First-principles data

BaYAgS2Se (Cmcm); optB86b-vdW (remark: doubtful: it includes the strain energy of another functional's geometry); energy of formation: -1.73 eV/atom
L12 Pt3Pb (Pm-3m); vdW-DF2; density of states within about 0.2 eV of the Fermi level: 0.347 states/eV per atom; mean Fermi velocity: 2.285 10⁵ m/s
Ag2Sc2SeSTe2 (P1), on the lattice of Ag2In2SeSTe2; SevenNet-0 (machine-learned potential) (remark: without LO-TO splitting); top optical phonon: 279 cm-1
Zn2Ge2Bi3As (C2); PET-OMAD-S (machine-learned potential); energy of formation: 0.12 eV/atom